Calculated properties

[PBE] SnGeSb2Te5(010) slab in Cm, No. 8, 12.4 Å film: γ_surf = 0.12 J/m²
[PBEsol] ordered InP0.5Sb0.5(11-20) slab in R-3m, No. 166, 4.0 Å film (remark: doubtful: it includes the strain energy of another functional's geometry): γ_surf = 0.50 J/m²